PBE0-D3(BJ)//ωB97X-D3(BJ) predicts that the gas-phase dissociative ionization e⁻ + Ga(Me-amd) → Ga + Me-amd⁺ (rearranged) + 2 e⁻ (Me-amd: N,N'-dimethylacetamidinato) (remark: not checked against measurements) has a thermodynamic threshold energy at 0 K of 11.76 eV.
PBE0-D3(BJ)//ωB97X-D3(BJ) gives the gas-phase dissociative ionization e⁻ + WO2Me2 → WO2Me⁺ + CH3 + 2 e⁻ (remark: not checked against measurements) a thermodynamic threshold energy at 0 K of 12.12 eV.
ωB97M-V//ωB97X-D3(BJ) predicts that the gas-phase ion-pair formation e⁻ + SnH2Et → SnHEt⁺ + H⁻ + e⁻ (remark: not checked against measurements) has a thermodynamic threshold energy at 0 K of 9.11 eV.
ωB97M-V//ωB97X-D3(BJ) predicts that the process e⁻ + Al(SH)₃ → Al(SH)₂⁻ + SH (DEA, gas phase) (remark: not checked against measurements) has a thermodynamic threshold energy at 0 K of 1.95 eV.
ωB97M-V//ωB97X-D3(BJ) predicts that the gas-phase ion-pair formation e⁻ + Hguan → (CH3)2CHNHC(N(CH3)2)NC(CH3)2⁺ + H⁻ + e⁻ (parent molecule: N,N'-diisopropyl-N'',N''-dimethylguanidine) (remark: not checked against measurements) has a thermodynamic threshold energy at 0 K of 7.18 eV.
B2GP-PLYP-D3(BJ)//ωB97X-D3(BJ) gives the appearance of H⁺ from gaseous AlH₂(PH₃) under electron impact (co-products: AlH(PH₃) + 2 e⁻) (remark: not checked against measurements) a thermodynamic threshold energy at 0 K of 15.94 eV.
CCSD(T)//ωB97X-D3(BJ) gives the OH⁺ + IrO₂(OH) + 2e⁻ fragmentation channel of gas-phase IrO₂(OH)₂ under electron impact (remark: not checked against measurements; some of this molecule's thresholds have a large triples correction) a thermodynamic threshold energy at 0 K of 14.38 eV.
PBE0-D3(BJ)//ωB97X-D3(BJ) predicts that the gas-phase dissociative ionization e⁻ + MeNH2 → CH3⁺ + NH2 + 2 e⁻ (parent molecule: methylamine) has a thermodynamic threshold energy at 0 K of 13.49 eV.
PBE0-D3(BJ)//ωB97X-D3(BJ) gives the gas-phase dissociative ionization e⁻ + Ir(Me-amd)(CO) → Ir(Me-amd) + CO⁺ + 2 e⁻ (Me-amd: N,N'-dimethylacetamidinato) (remark: not checked against measurements) a thermodynamic threshold energy at 0 K of 17.38 eV.
B2GP-PLYP-D3(BJ)//ωB97X-D3(BJ) predicts that the dissociative attachment process e + CH₃OO → O + OCH₃⁻ in the gas phase (parent molecule: methylperoxyl radical) (remark: not checked against measurements) has a thermodynamic threshold energy at 0 K of 0.95 eV.
CCSD(T)//ωB97X-D3(BJ) predicts that the gas-phase dissociative electron attachment e⁻ + ReO3Me → ReO3⁻ + CH3 (remark: not checked against measurements) has a thermodynamic threshold energy at 0 K of -0.07 eV.
ωB97M-V//ωB97X-D3(BJ) predicts that gas-phase negative ion formation via e⁻ + SiI₃ → SiI₂ + I⁻ (remark: not checked against measurements) has a thermodynamic threshold energy at 0 K of -1.54 eV.
B2GP-PLYP-D3(BJ)//ωB97X-D3(BJ) predicts that gas-phase negative ion formation via e⁻ + RhFCl₂ → RhFCl + Cl⁻ (remark: not checked against measurements) has a thermodynamic threshold energy at 0 K of -1.50 eV.
r²SCAN-D4//ωB97X-D3(BJ) predicts that the gas-phase ion-pair formation e⁻ + ZnEt(OSiH3) → Zn(OSiH3)⁻ + C2H5⁺ + e⁻ (remark: not checked against measurements) has a thermodynamic threshold energy at 0 K of 9.03 eV.
ωB97M-V//ωB97X-D3(BJ) gives the electron-induced dipolar dissociation of gaseous GaH₂Cl into H⁻ and GaHCl⁺ (remark: not checked against measurements) a thermodynamic threshold energy at 0 K of 10.05 eV.
r²SCAN-D4//ωB97X-D3(BJ) gives gas-phase negative ion formation via e⁻ + MoF₂Cl₃ → MoF₂Cl₂ + Cl⁻ (remark: not checked against measurements) a thermodynamic threshold energy at 0 K of -0.97 eV.
B2GP-PLYP-D3(BJ)//ωB97X-D3(BJ) gives the gas-phase dissociative electron attachment e⁻ + ZrMeF3 → ZrF3 + CH3⁻ (remark: not checked against measurements) a thermodynamic threshold energy at 0 K of 3.17 eV.
PBE0-D3(BJ)//ωB97X-D3(BJ) predicts that the electron-impact fragmentation of Sb(SiH₃)₃ gas into the anion Sb(SiH₃)₂⁻ and the cation SiH₃⁺ (remark: not checked against measurements) has a thermodynamic threshold energy at 0 K of 8.73 eV.
ωB97M-V//ωB97X-D3(BJ) predicts that e + NbI₄ → I + NbI₃+ + 2e (dissociative ionization, gas phase) (remark: not checked against measurements; includes a large, rough spin-orbit shift) has a thermodynamic threshold energy at 0 K of 10.25 eV.
B2GP-PLYP-D3(BJ)//ωB97X-D3(BJ) predicts that e + AlH₂(NH₂) → H + AlH(NH₂)+ + 2e (dissociative ionization, gas phase) (remark: not checked against measurements) has a thermodynamic threshold energy at 0 K of 10.39 eV.
ωB97M-V//ωB97X-D3(BJ) predicts that e + AlF(NH₂)₂ → F + Al(NH₂)₂+ + 2e (dissociative ionization, gas phase) (remark: not checked against measurements) has a thermodynamic threshold energy at 0 K of 13.42 eV.
PBE0-D3(BJ)//ωB97X-D3(BJ) predicts that the gas-phase dissociative electron attachment e⁻ + HfEt(NMe2)3 → Hf(NMe2)3 + C2H5⁻ (remark: not checked against measurements) has a thermodynamic threshold energy at 0 K of 3.48 eV.
ωB97M-V//ωB97X-D3(BJ) predicts that the gas-phase dissociative ionization e⁻ + RuCl(OH) → Ru(OH)⁺ + Cl + 2 e⁻ (remark: not checked against measurements) has a thermodynamic threshold energy at 0 K of 11.80 eV.
B2GP-PLYP-D3(BJ)//ωB97X-D3(BJ) gives the gas-phase dissociative ionization e⁻ + CuCp(OH) → Cu(OH) + Cp⁺ + 2 e⁻ (remark: not checked against measurements; the double hybrid and the other functionals disagree) a thermodynamic threshold energy at 0 K of 9.59 eV.